Calculated properties

crystal & symmetry & functional & remark & hole effective mass (harmonic mean over directions) [m_e] \\
\hline
MgZn6O7 & R3m & r2SCAN & - & 0.714 \\
Cs2SbOCl5 & I4mm & HSE06 & doubtful & 8.602 \\
Cs2Na2TiTe4 & C222 & TM & - & 1.026 \\
KPbIrH6 & P3m1 & LDA & - & 1.370 \\